First-principles data

bare Ru(0001) surface against a hydroxylated ZrO2(-111) surface of the monoclinic phase, with 4.5 bridging OH per nm², initial uptake of bis(ethylcyclopentadienyl)ruthenium after the inhibitor bis(dimethylamino)dimethylsilane (100 Pa; a layer with a one-molecule gap in each cell wherever it stays), 10 Pa precursor partial pressure | transition-state theory on optB88-vdW//r2SCAN+rVV10 (no better than guessing on published processes) (remark: r2SCAN+rVV10 missed its lab check on sticking probabilities; first steps on ideal surfaces, not a film's selectivity; this approach missed its lab check on selectivity; uptake on Ru(0001) may be too high; uptake on ZrO2 may be too low) | log10 of the uptake selectivity for Ru(0001) over ZrO2 (ratio of rates) at 250 °C 17.8